DFT results

At the GGA-PBEsol level, Rb2TlAs (space group Amm2) shows a volume of 38.8 Å³/atom.
According to r²SCAN, SrCo4RhP2 (space group Immm) has a volume of 13.8 Å³/atom.
At the r²SCAN level, Rb2Ag2CdHgSe4 (space group C222) shows a volume of 27.8 Å³/atom.
At the SevenNet-l3i5 (machine-learned potential) level, Sr2ZrPbO6 (space group R3) shows a volume of 14.9 Å³/atom.
At the GGA-PBEsol level, Y5AgSe3S (space group Cm) shows a volume of 22.8 Å³/atom.
At the r²SCAN level, La2Pt2Pd4B (space group I4/mmm) shows a volume of 17.6 Å³/atom.
At the GGA-PBEsol level, YAu4Sn (space group P4/mmm) shows a volume of 19.9 Å³/atom.
According to GGA-PBEsol, Rh2Ga2Ge (space group C2/m) has a volume of 15.5 Å³/atom.
At the PET-OMAD-S (machine-learned potential) level, Sc2HfIr2 (space group P-3m1) shows a volume of 19.3 Å³/atom.
At the GGA-PBEsol level, Ti2MnRh2AuGa2 (space group P-4m2) shows a volume of 14.0 Å³/atom.
According to LAK, Sn6B3O9Br2Cl (space group R3) has a volume of 19.9 Å³/atom.
At the r²SCAN level, LiNi2Si (space group Fm-3m) shows a volume of 10.3 Å³/atom.
According to MACE-MPA-0 (machine-learned potential), Zr2Ta3Ir (space group P63/mmc) has a volume of 19.4 Å³/atom.
At the r²SCAN level, InGa3P4 (space group Pm-3m) shows a volume of 17.9 Å³/atom.
According to GGA-PBEsol, In2HfCl2Br4 (space group C2/m) has a volume of 29.6 Å³/atom.
According to r²SCAN, AgCo4MnTe8 (space group F-43m) has a volume of 23.5 Å³/atom.